## Cu (Fm-3m), Ti-F pair (Ti on Cu's site and F on Cu's site), 108-site supercell, 4.17 Å apart, on lattice sites 3.57 Å apart, sharing no host neighbours
DFT (r2SCAN) results
change in relaxation volume upon pair formation: 0.6 Å^3
maximum displacement d_max of the host atoms: 0.08 Å
partial charge on titanium from Bader analysis: 1.38 e
d_min(Ti-Cu): 2.56 Å
distance of the titanium atom from its nominal lattice position: 0.01 Å
partial charge on fluorine from Bader analysis: -0.75 e